DFT results

| Formula | Space group | System | Functional | Result |
|---|---|---|---|---|
| InAuS3 | Cc | -0.75% biaxial strain in the (001) plane | PET-OMAD-S (machine-learned potential) | E_strained − E_unstrained 0.401 meV atom⁻¹; average of the two in-plane principal stresses (tension taken as positive) -0.357 GPa |
| Na4AgCoO4 | Pmn21 | - | r2SCAN | highest spin magnetic moment among all atomic sites 2.880 μB |